Simulation summary

r2SCAN+SOC run on Ca3Au2Zn9 (space group C2/m), neutral Au interstitial, 28-atom cell, from the pure elements (remark: doubtful: it includes the strain energy of another functional's geometry) finished: formation energy = 0.38 eV